Simulation summary

Task: estimate the HSE12s result for neutral Ni_Sb (site 3 of 3) in La2 Mg1 Ni3 Sb4 (P-4m2, no. 115) (30-atom cell).
Answer: near-Fermi-level density of states (DOS, window half-width ≈ 0.4 eV) 0.302 states/eV per atom